Simulation summary

* LiSr2CoN2 [P4_2/mnm]: DFT (r2SCAN) electric field gradient Vzz at N 1.17 ×10²¹ V/m², N-site field-gradient asymmetry parameter 0.53, magnitude of CQ(N) 0.579 MHz, highest NQR transition frequency for N 0.511 MHz
* C14H20N2O2 [P21]: r2SCAN+rVV10 volume 7.9 Å³ per atom
* MgGa2Ge [P4/mmm]: DFT (r2SCAN) number of 4p electrons per germanium atom in filled states 2.9, normalized first moment of the occupied Ge 4p projected density of states about EF -3.39 eV
* Y2MgCrO6 [P-1]: r2SCAN+U mean Cr spin magnetic moment including the spin polarization it induces 2 Bohr magnetons
* LiPb2BiO4 [Pmmn]: r2SCAN+rVV10 hole effective mass along [100] 1.4 m_0, c-axis hole mass mh,c 1.4 m_0, hole effective mass along the b axis 9.8 m_0
* CsAg2Br2F [P2_1/m]: r2SCAN+rVV10 number of 2p electrons per fluorine atom in filled states 5.7, barycentre of the filled part of the F 2p band referenced to the valence band edge Ev -3.66 eV
* VFe2Pd6 [Fmmm]: DFT (r2SCAN) K0 171 GPa
* CaMg2Pd2As2 [R-3m]: DFT (r2SCAN) λ at the reflectance dip 400 nm, dip reflectivity R_dip 31 %
* Y2CuIn [P4/mmm]: DFT (r2SCAN) Y 4d partial density of states at the Fermi level per eV per Y atom 0.84, Cu 3d partial density of states at the Fermi level per eV per Cu atom 0.12, In 5s partial density of states at the Fermi level per eV per In atom 0.029, In 5p partial density of states at the Fermi level per eV per In atom 0.33
* Cu2S (copper(I) sulfide) [Pnma]: r2SCAN shifted to the HSE06 gap calculated energy difference ΔE (absorption onset minus band gap) 0.92 eV, direct-transition absorption onset at α = 10 × 10⁴ cm⁻¹ 2.10 eV, direct contribution to the absorption coefficient at 589 nm 10 per μm, ideal PCE at 0.5 μm absorber thickness (direct transitions only) 10.3 %
* Na2AgAs [Cmcm]: DFT (r2SCAN) distance to the convex hull 0.0 meV per atom, atomization energy per atom 2.45 eV/atom, density 4.18 g/cm3
* NbAg2Au8 [C2/m]: DFT (r2SCAN) volume 17.4 Å³ per atom
* SnGe2TeSe2 [Cmc2_1]: r2SCAN+rVV10 distance to the convex hull 86 meV per atom, atomization energy per atom 3.43 eV/atom, density 5.52 g/cm3, energy of formation including the spin-orbit interaction -0.171 eV/atom
* YMg5Ni2 [Immm]: DFT (r2SCAN) λ at the reflectance dip 620 nm, dip reflectivity R_dip 64 %
* Ta2NbSb [P42/mmc]: DFT (r2SCAN) number of 5p electrons per antimony atom in filled states 3.4, normalized first moment of the occupied Sb 5p projected density of states about EF -4.55 eV
* MgRh2As [P4/mmm]: DFT (r2SCAN) enthalpy of formation -0.50 eV/atom
* La4Ni3Pd [Pmm2]: DFT (r2SCAN) reflectivity (450 nm) 52 %, reflectivity (550 nm) 55 %, reflectivity (633 nm) 57 %, reflectivity (650 nm) 57 %
* CaLa2Pt4Ge3 [P-4m2]: DFT (r2SCAN) number of 4s electrons per germanium atom in filled states 1.5, normalized first moment of the occupied Ge 4s projected density of states about EF -9.07 eV, number of 4p electrons per germanium atom in filled states 3.0, normalized first moment of the occupied Ge 4p projected density of states about EF -3.43 eV
* Li8N2Te [I4_1md]: hybrid DFT (HSE06) calculated min. direct gap 3.49 eV, calculated SOC-corrected band gap 3.32 eV, calculated smallest direct gap including spin–orbit coupling (SOC) 3.42 eV
* La2Pd9Ag [P4/mmm]: DFT (r2SCAN) nearest-neighbour bond length d(Pd–Ag) 2.80 Å, minimum Pd–Pd interatomic distance 2.80 Å, nearest-neighbour bond length d(La–Pd) 2.92 Å
* Sr2MgPd2 [Fdd2]: DFT (r2SCAN) volume 25.9 Å³ per atom
* InTiVCl6 [C2/c]: r2SCAN+U+rVV10 magnetic moment per atom 0.00 μB/atom
* Y2BC [C2/m]: r2SCAN+rVV10 number of 4d electrons per yttrium atom in filled states 1.9, normalized first moment of the occupied Y 4d projected density of states about EF -2.27 eV, number of 2p electrons per boron atom in filled states 2.5, number of 2p electrons per carbon atom in filled states 3.3, normalized first moment of the occupied C 2p projected density of states about EF -3.39 eV
* Sr3Au2Zn3 [Cmcm]: DFT (r2SCAN) enthalpy of formation -0.52 eV/atom